First-principles data

[r2SCAN ΔSCF on r2SCAN+rVV10 geometries] β-Si3N4(0001) (6.0 NH2/nm², 6.0 NH/nm²), C atom (bonded to 3 H and C; one of 4 alike) of intact adsorbed Hf(OEt)4, coverage = 0.67/nm2 (remark: not checked against measurements): core-level C 1s binding-energy shift (relative to C bonded to 3 H and C in gaseous Hf(OEt)4) = -1.16 eV, initial-state part of the C 1s shift (relative to C bonded to 3 H and C in gaseous Hf(OEt)4) = -0.33 eV, final-state (screening) part of the C 1s shift (relative to C bonded to 3 H and C in gaseous Hf(OEt)4) = -0.83 eV
[r2SCAN ΔSCF on r2SCAN+rVV10 geometries] TiSi2(001) (Strukturbericht C54, clean surface), C atom (bonded to H, 2 C and Hf; one of 2 alike) of intact adsorbed HfCp(NMe2)3, coverage = 0.64/nm2 (remark: not checked against measurements; the thin slab distorts; the surface is metastable, as it has a lower form; partly dissociated, with a bond stretched by over 18%): core-level C 1s binding-energy shift (relative to C bonded to H, 2 C and Hf in gaseous HfCp(NMe2)3, after adding the adsorbate-free surface's work function) = -1.79 eV, initial-state part of the C 1s shift (relative to C bonded to H, 2 C and Hf in gaseous HfCp(NMe2)3, after adding the adsorbate-free surface's work function) = 0.13 eV, final-state (screening) part of the C 1s shift (relative to C bonded to H, 2 C and Hf in gaseous HfCp(NMe2)3, after adding the adsorbate-free surface's work function) = -1.92 eV
[RPBE ΔSCF on r2SCAN+rVV10 geometries] Mo(110), with half a layer of O in threefold hollows (2×1), C atom (in C2H5S; bonded to 2 H, C and S) of reacted EtSH (split into C2H5S (on Mo) and H (on Mo)), coverage 0.89 per nm² (remark: not checked against measurements; other products may be lower): core-level C 1s binding-energy shift (relative to C bonded to 2 H, C and S in gaseous EtSH, after adding the adsorbate-free surface's work function) = -1.93 eV
[PBEsol ΔSCF on r2SCAN+rVV10 geometries] bare MgO(100), C atom (in CHO2; bonded to H and 2 O) of reacted HCOOH (split into CHO2 (on Mg) and H (on O)), coverage 0.71 per nm² (remark: not checked against measurements; other products may be lower; less sure, as electrons probably drifted into a level that the hole pulls down): EB(C 1s) − EB(C 1s of gaseous HCOOH, site bonded to H and 2 O) = -2.89 eV
[r2SCAN ΔSCF on r2SCAN+rVV10 geometries] amorphous HfO2 with 6.7 OH per nm², C atom (bonded to O and 2 C) of intact adsorbed hexafluoroacetylacetone (enol), coverage 0.84 per nm² (remark: not checked against measurements; one small patch, and a learned potential made the glass; at best metastable, as a reacted form is lower; a bond of the surface opens): C 1s BE shift from the C site in an isolated Hhfac molecule coordinated to O and 2 C (adjacent non-hydrogen atoms at 1.23, 1.43 and 1.54 Å) = -2.59 eV, initial-state part of the C 1s shift (relative to C bonded to O and 2 C in gaseous Hhfac, 1.23, 1.43 and 1.54 Å from its heavy neighbours) = -1.29 eV, final-state (screening) part of the C 1s shift (relative to C bonded to O and 2 C in gaseous Hhfac, 1.23, 1.43 and 1.54 Å from its heavy neighbours) = -1.30 eV
[r2SCAN ΔSCF] 4H-SiC (P63mc), interstitial Ta, 4H polytype, charge -1, atom: C with 4 Si at 1.86 to 2.03 Å and 1 Ta at 2.37 Å, 2.4 Å from the defect (remark: such values missed their lab check): C 1s BE shift referenced to the same crystallographic site in the pristine host = -0.10 eV, ΔEB(C 1s) relative to the perfect-crystal C site average = -0.08 eV, C 1s initial-state CLS vs. the equivalent site in defect-free bulk = 0.17 eV, final-state term of the C 1s CLS (referenced to the equivalent site in the defect-free bulk) = -0.27 eV
[PBEsol ΔSCF on r2SCAN+rVV10 geometries] (101)-oriented α-cristobalite SiO2 with a single-silanol surface concentration of 4.9 × 10¹⁴ cm⁻², C atom (in C4H12N2Si; bonded to 2 H and N) of the adsorbed product of the step O-SiH(NMe2)2* + H → O-SiH(NMe2)(NMeCH2)* + H2 (earlier: SiH(NMe2)3 binds at O-H and loses NMe2 as HNMe2), coverage = 0.61/nm2 (remark: not checked against measurements; the product may have lower forms; about the mean of a spin-split line): EB(C 1s) − EB(C 1s, C bonded to 3 H and N in gas-phase SiH(NMe2)3) = -0.62 eV
[HSE06 ΔSCF on r2SCAN+rVV10 geometries] bare amorphous InGaZnO4, C atom (in C2H6Al; bonded to 3 H and Al, and to Zn of the surface) of reacted AlMe3 (split into C2H6Al (on O and Zn) and CH3 (on In)), coverage 0.86 per nm² (remark: not checked against measurements; one small patch, and a learned potential made the glass; other products may be lower): C 1s core-level shift with respect to C bound to 3 H and Al in gaseous TMA = 0.66 eV
[r2SCAN ΔSCF on r2SCAN+rVV10 geometries] clean Ru(0001), C atom (bonded to 3 H and S) of intact adsorbed MeSO3H, coverage = 0.99/nm2 (remark: not checked against measurements; at best metastable, as a reacted form is lower; the hole is probably overscreened in this small cell; a charge-transfer final state, so the main line may lie higher): core-level C 1s binding-energy shift (relative to C bonded to 3 H and S in gaseous MeSO3H, after adding the adsorbate-free surface's work function) = -0.07 eV, final-state (screening) part of the C 1s shift (relative to C bonded to 3 H and S in gaseous MeSO3H, after adding the adsorbate-free surface's work function) = -1.76 eV
[HSE06 ΔSCF on r2SCAN+rVV10 geometries] OH–Si(111) with 100% coverage of the atop sites, C atom (in C3H9Si; bonded to 3 H and Si; one of 3 alike) of the adsorbed product of the step O-H* + SiMe3(NMe2) → O-SiMe3* + HNMe2, coverage = 0.87/nm2 (remark: not checked against measurements; an idealized termination; the product may have lower forms): EB(C 1s) − EB(C 1s of C bonded to 3 H and one Si in SiMe3(NMe2) gas) = -1.15 eV
[RPBE ΔSCF on r2SCAN+rVV10 geometries] Ir(111)-(2×2) with 0.25 ML of O in fcc sites, C atom (in C14H17Ru; bonded to 3 C and Ru; one of 2 alike) of the adsorbed product of the step Ru(EtCp)2 → C14H17Ru* + H* (Ru(EtCp)2 dissociates at a C-H bond of an ethyl's CH3), coverage = 0.98/nm2 (remark: not checked against measurements; the product may have lower forms): core-level C 1s binding-energy shift (relative to C bonded to 3 C and Ru in gaseous Ru(EtCp)2, after adding the adsorbate-free surface's work function) = -0.33 eV
[r2SCAN ΔSCF on r2SCAN+rVV10 geometries] bare CoSi2(111), ending in a Si-Co-Si trilayer, C atom (bonded to F, and to 3 Si of the surface) of intact adsorbed CF, coverage 0.91 per nm² (remark: not checked against measurements; at best metastable, as a reacted form is lower; a bond of the surface opens): ΔBE(C 1s) vs. C bonded to 4 H in gas-phase CH4, after adding the work function Φ of the adsorbate-free surface = -0.97 eV, initial-state C 1s binding energy shift (vs. C bound to 4 H in gaseous CH4, work function of the adsorbate-free surface added) = 3.89 eV, screening contribution ΔE_scr to the C 1s XPS shift from C with 4 H nearest neighbours in CH4 vapour, after adding the surface's pre-adsorption work function = -4.86 eV
[r2SCAN ΔSCF] corundum (aluminum(III) oxide), (C_Al + C_O) complex, charge -3, atom: C with 1 C at 1.25 Å and 1 Al at 2.06 Å, part of the defect (remark: such values missed their lab check; less sure, as charge may have moved towards the hole): C 1s core-level binding energy shift relative to substitutional C on the Al site in charge state +1 = -9.47 eV, final-state contribution to the C 1s core-level shift relative to C on the Al site in charge state +1 = -0.29 eV
[r2SCAN ΔSCF on r2SCAN+rVV10 geometries] bare Cu(111), C atom (bonded to 2 H and 2 C; one of 2 alike) of intact adsorbed tricarbonyl(1,3-cyclohexadiene)ruthenium, coverage 1.14 per nm² (remark: not checked against measurements; at best metastable, as a reacted form is lower; the hole is probably overscreened in this small cell; a charge-transfer final state, so the main line may lie higher): core-level C 1s binding-energy shift (relative to C bonded to 2 H and 2 C in gaseous Ru(chd)(CO)3, after adding the adsorbate-free surface's work function) = -0.44 eV, final-state (screening) part of the C 1s shift (relative to C bonded to 2 H and 2 C in gaseous Ru(chd)(CO)3, after adding the adsorbate-free surface's work function) = -1.49 eV
[HSE06 ΔSCF] SiO2 on the {0001} faces of 4H-SiC (structural model 4), C atom (bonded to 1 N at 1.56 Å and 3 Si at 1.93 to 1.95 Å; bonded to the added N; 1.3 Å into the 4H-SiC from the interface at the Si face (0001) of 4H-SiC) at a C dangling bond (backed by three C, a C on a Si site of the top layer) with N in place of the C (charge 0; 0.9 Å into the 4H-SiC from the interface at the Si face (0001) of 4H-SiC) in a stack (remark: atoms' shifts narrowly missed their lab check; one small model of the interface): C 1s core-level shift (CLS) referenced to the average binding energy inside the 4H-SiC with the defect absent = 1.28 eV
[r2SCAN ΔSCF on r2SCAN+rVV10 geometries] bare RuAl(110) surface, C atom (bonded to O and S, and to 2 Ru of the surface) of intact adsorbed COS, coverage = 1.00/nm2 (remark: not checked against measurements; at best metastable, as a reacted form is lower): C 1s BE shift (adsorbate-free surface WF added, ref. C bound to O and S in COS gas) = -5.26 eV, initial-state part of the C 1s shift (relative to C bonded to O and S in gaseous COS, after adding the adsorbate-free surface's work function) = -0.91 eV, final-state (screening) part of the C 1s shift (relative to C bonded to O and S in gaseous COS, after adding the adsorbate-free surface's work function) = -4.35 eV
[r2SCAN ΔSCF on r2SCAN+rVV10 geometries] hydroxylated wurtzite ZnO(0001) with a bridging OH density of 5.6 × 10¹⁴ cm⁻², C atom (in C2H5O3Zn; bonded to 2 H, O and C) of the adsorbed product of the step O-ZnEt* + O3 → O-Zn(OOOEt)* (earlier: ZnEt2 binds at O-H and loses Et as C2H6), coverage = 0.92/nm2 (remark: not checked against measurements; the slab has an unscreened polarization field; the product may have lower forms): core-level C 1s binding-energy shift (relative to C bonded to 3 H and C in gaseous ZnEt2) = -0.62 eV, initial-state part of the C 1s shift (relative to C bonded to 3 H and C in gaseous ZnEt2) = 0.51 eV, final-state (screening) part of the C 1s shift (relative to C bonded to 3 H and C in gaseous ZnEt2) = -1.13 eV
[RPBE ΔSCF on r2SCAN+rVV10 geometries] bare TiN(100), C atom (bonded to 3 F and C) of intact adsorbed CF3COOH, coverage 0.86 per nm² (remark: not checked against measurements; at best metastable, as a reacted form is lower): C 1s XPS chemical shift vs. C bonded to 3 F and C in CF3COOH vapor with the adsorbate-free substrate's work function added = -3.75 eV
[PBEsol ΔSCF on r2SCAN+rVV10 geometries] clean Pt(111), C atom (in C8H10O2Ru; bonded to 3 C and Ru; one of 2 alike) of the adsorbed product of the step Ru(dmbd)(CO)3 → Ru(dmbd)(CO)2* + CO* (dmbd = 2,3-dimethylbutadiene), coverage = 0.94/nm2 (remark: not checked against measurements; the program warned about the relaxation's electronic state; the product may have lower forms; a charge-transfer final state, so the main line may lie higher): core-level C 1s binding-energy shift (relative to C bonded to 3 C and Ru in gaseous Ru(dmbd)(CO)3, after adding the adsorbate-free surface's work function) = -0.65 eV
[HSE06 ΔSCF on r2SCAN+rVV10 geometries] hydroxylated m-ZrO2(-111) slab with 4.5 bridge-bonded OH per nm² of surface, C atom (in C6H5S; bonded to 2 C and S) of reacted PhSH (split into C6H5S (on Zr) and H (on O)), coverage = 0.75/nm2 (remark: not checked against measurements; other products may be lower): core-level C 1s binding-energy shift (relative to C bonded to 2 C and S in gaseous PhSH) = -1.62 eV
[RPBE ΔSCF on r2SCAN+rVV10 geometries] clean W(110), C atom (in C6H5S; bonded to 2 C and S, and to W of the surface) of reacted PhSH (split into C6H5S (on W) and H (on W)), coverage = 0.88/nm2 (remark: not checked against measurements; other products may be lower): core-level C 1s binding-energy shift (relative to C bonded to 2 C and S in gaseous PhSH, after adding the adsorbate-free surface's work function) = -1.96 eV
[r2SCAN ΔSCF on r2SCAN+rVV10 geometries] clean Rh(111), C atom (in C8H10O2Ru; bonded to 3 H and C; one of 2 alike) of the adsorbed product of the step Ru(dmbd)(CO)3 → Ru(dmbd)(CO)2* + CO* (dmbd = 2,3-dimethylbutadiene), coverage = 1.01/nm2 (remark: not checked against measurements; the product may have lower forms; a charge-transfer final state, so the main line may lie higher): core-level C 1s binding-energy shift (relative to C bonded to 3 H and C in gaseous Ru(dmbd)(CO)3, after adding the adsorbate-free surface's work function) = -1.47 eV, final-state (screening) part of the C 1s shift (relative to C bonded to 3 H and C in gaseous Ru(dmbd)(CO)3, after adding the adsorbate-free surface's work function) = -1.54 eV